Computed values

With DFT-r2SCAN, we obtain for a Ga atom (bonded to 4 O; 3.80 Å from the defect) at an O vacancy (charge +2; the missing O was bonded to 1 In, 1 Ga and 1 Zn; nearest metals Zn at 2.0 Å, In at 2.3 Å, Ga at 2.9 Å, Zn at 3.2 Å and Ga at 3.3 Å) in amorphous InGaZnO4 with a low mass density of 4.75 g cm⁻³ (remark: not checked against measurements; a learned potential made the glass; without the cell's charged background, about 0.2 eV higher per unit of positive charge; with the core hole its sign may differ) an initial-state Ga 1s binding-energy shift (relative to its element's mean in the defect-free film) of 0.22 eV and an initial-state Ga 1s binding-energy shift (relative to the same atom without the defect) of 0.16 eV.